Simulation summary

Calculations on the reaction CH3CH2I* → CH3CHI* + H* on Ir(111) precovered with 2.5 Me-amd per nm² (1.61 nm² cell, Me-amd: N,N'-dimethylacetamidinate) with harmonic transition-state theory on rev-vdW-DF2 (remark: this method missed its lab check on clean surfaces' barriers) yield a log10 of the forward rate coefficient in s⁻¹ at 200 °C of 1.8, a log10 of the forward rate coefficient in s⁻¹ at 300 °C of 3.5, a log10 of the forward rate coefficient in s⁻¹ at 400 °C of 4.8 and a log10 of the reverse reaction rate per site in s⁻¹ at unit coverages and 300 °C of 1.4.